{"compound": "monoclinic W2ZnCdO8", "space_group": "P2", "system": "+3% biaxial strain in the (100) plane", "method": "DFT-HSE06", "calculated smallest valence-to-conduction band gap at the same k-point [eV]": 4.305}